Calculated properties

- tetragonal ordered PbS0.5Se0.5 in I41/amd: r2SCAN formation enthalpy -0.7 eV per atom
- tetragonal NaAlSe2 in I-42d: r2SCAN electron band mass 0.24 mₑ